DFT results

TiTaWRh (space group P4mm) by r²SCAN => real part ε1 of the complex permittivity for 633 nm light -8.9, absorptive part ε2 of the complex permittivity for 633 nm light 36
Ba6PtAu5 (space group Cmmm) by r²SCAN => real part ε1 of the complex permittivity for 633 nm light 0.74, absorptive part ε2 of the complex permittivity for 633 nm light 6.0
K₂PtNpO₆ (space group I4/mmm) by r²SCAN => real part ε1 of the complex permittivity for 633 nm light 5.4, absorptive part ε2 of the complex permittivity for 633 nm light 5.3
ScTi2N2 (space group Immm) by r²SCAN => real part ε1 of the complex permittivity for 633 nm light 1.7, absorptive part ε2 of the complex permittivity for 633 nm light 14
Ti₂PtC (space group R3̄m) by r²SCAN => real part ε1 of the complex permittivity for 633 nm light 4.6, absorptive part ε2 of the complex permittivity for 633 nm light 11
In4Bi5 (space group C2/m) by r2SCAN+rVV10 => real part ε1 of the complex permittivity for 633 nm light -35, absorptive part ε2 of the complex permittivity for 633 nm light 13
La₂Pd₄GeSb₃ (space group P4̄m2) by r²SCAN => real part ε1 of the complex permittivity for 633 nm light 1.9, absorptive part ε2 of the complex permittivity for 633 nm light 16
Fe5Si (space group Cmmm) by r²SCAN => real part ε1 of the complex permittivity for 633 nm light -4.9, absorptive part ε2 of the complex permittivity for 633 nm light 21
LaNiO₃ (space group I4/mcm) by r2SCAN+U => real part ε1 of the complex permittivity for 633 nm light 1.3, absorptive part ε2 of the complex permittivity for 633 nm light 3.5
ZrTi2Co (space group Cmcm) by r²SCAN => real part ε1 of the complex permittivity for 633 nm light 5.8, absorptive part ε2 of the complex permittivity for 633 nm light 27
TiV₂Al (space group F4̄3m) by r²SCAN => real part ε1 of the complex permittivity for 633 nm light 2.5, absorptive part ε2 of the complex permittivity for 633 nm light 21
CaRhAuSi₂ (space group I4̄m2) by r²SCAN => real part ε1 of the complex permittivity for 633 nm light -6.4, absorptive part ε2 of the complex permittivity for 633 nm light 9.9
La5Ru2Ag (space group I4/mcm) by r²SCAN => real part ε1 of the complex permittivity for 633 nm light -6.4, absorptive part ε2 of the complex permittivity for 633 nm light 23
Pd₂Pt₂Au₃ (space group C2/m) by r²SCAN => real part ε1 of the complex permittivity for 633 nm light -14, absorptive part ε2 of the complex permittivity for 633 nm light 18
ZrTa₂Ga₄ (space group I4/mmm) by r²SCAN => real part ε1 of the complex permittivity for 633 nm light 2.2, absorptive part ε2 of the complex permittivity for 633 nm light 19
PdPt₃Zn₄ (space group I4/mmm) by r²SCAN => real part ε1 of the complex permittivity for 633 nm light -5.8, absorptive part ε2 of the complex permittivity for 633 nm light 14